H-terminated Si(001)-(2×1) except at the reaction site, reaction SiH3Cl(g) → SiH3* + Cl* (dissociative adsorption) at neighbouring atoms of two dimers in one row (bare Si and bare Si), periodic surface cell, 2.36 nm²
functional: transition-state theory on RPBE//r2SCAN+rVV10
remark: r2SCAN+rVV10 missed its lab check on barriers
log10(rate/s⁻¹) per free site from the gas at 1 Torr, 400 °C: -1.7
log10(rate/s⁻¹) per free site from the gas at 1 Torr, 600 °C: -0.7
log10(rate/s⁻¹) per free site from the gas at 1 Torr, 800 °C: -0.1
log10(rate/s⁻¹) per free site from the gas at 1 Torr, 1000 °C: 0.3